Calculated properties

Within HSE06, Sc₃O₃Se (R-3) is found to have a calculated bandgap of 0.70 eV.